Crystal & Symmetry & System & Theory & Remark & DOS near E_F (about ±0.4 eV) [states/eV per atom] \\
\hline
AsC2PTi4 & No. 187 & neutral native Ti interstitial (Ti_i), 32 atoms/cell & GGA-PBEsol & - & 0.437 \\
D019 WIr3 & P63/mmc & Pt substituting for Ir, 1 in 18 & r2SCAN+SOC & - & 0.590 \\
NbS2Se2W & No. 156 & - & LDA & - & 0.391 \\
MgLa7 & Fm-3m & neutral Mg-on-La antisite (next to 12 La), 32-atom cell & r2SCAN+SOC & - & 1.265 \\
Al2Cu5Ni & No. 70 & - & TM & - & 0.378 \\
HfZr2TaSe8 & P2/m & neutral Se vacancy (next to 2 Hf and 1 Zr), 24-atom cell & rev-vdW-DF2 & - & 0.490 \\
AgF6Te & No. 225 & - & LDA & - & 0.164 \\
ZrTiPd2Cu2Al2 & P-4m2 & W substituting for Ti, 1 in 4 & GGA-PBEsol & - & 0.369 \\
ScHfIrCu & F-43m & Ti substituting for Hf, 1 in 8 & LDA & - & 0.687 \\
TiNbPd2Si2 & Pmn21 & As substituting for Si (next to 2 Nb, 4 Pd and 3 Ti), 25% As & r²SCAN & doubtful: the average over energy may be far from the value at the Fermi level itself, and can even change the other way & 0.570 \\
Ti8Si2C3N3 & P-3m1 & Zr substituting for Ti (next to 6 N), 12.5% Zr & LDA & - & 0.318 \\
BaGe2Ru2 & No. 70 & neutral native Ru interstitial (Ru_i), 30 atoms/cell & vdW-DF3-opt2 & - & 0.487 \\